With r²SCAN, we obtain for vanadium (V, which isn't a vacancy) on Hf's site in monoclinic HfO2 (P21/c) (net spin 1 μB at charge 0 and 2 μB at charge -1) (remark: the host also self-traps holes; such barriers missed their lab check, and real ones can be far lower) a Marcus barrier for valence-band hole capture by the -1 charge state of 0.29 eV.
Calculations on Sc(Si) in Si (net spin 1 μB at charge 0 and 0 μB at charge -1) with HSE06 (remark: other motions may carry the capture; from an extrapolated curve; such barriers missed their lab check, and real ones can be far lower) yield an electron capture barrier from Marcus theory (initial charge state 0) of 0.33 eV.
Calculations on Ge on N's site in beta-Si3N4 (P63/m) (on the N site with 3 Si neighbours at a mean 1.74 Å, net spin 1 μB at charge 0 and 0 μB at charge -1, in a metastable form at charge 0) with DD-r2SCAN (remark: one charge is never the lowest (negative U); it has rearranged away from the named sites; one vibration describes it poorly; such barriers missed their lab check, and real ones can be far lower) yield an electron capture barrier from Marcus theory (initial charge state 0) of 1.29 eV.
Calculations on Fe(i) in 4H-SiC (net spin 3 μB at charge +1 and 2 μB at charge 0, in a metastable form at charge +1) with DD-r2SCAN (remark: such barriers missed their lab check, and real ones can be far lower) yield an electron capture barrier from Marcus theory (initial charge state +1) of 1.18 eV and a Marcus barrier for valence-band hole capture by the 0 charge state of 1.25 eV.